Computed values

Within r2SCAN, ThBe13 (space group Fm-3c) is found to have a 1/α at 30.4 nm (TDDFT) of 102.5 nm, a 1/α at 58.4 nm (TDDFT) of 19.5 nm, a 30.4 nm reflectivity calculated with time-dependent DFT of 0.50 % and a 58.4 nm reflectivity calculated with time-dependent DFT of 9.2 %.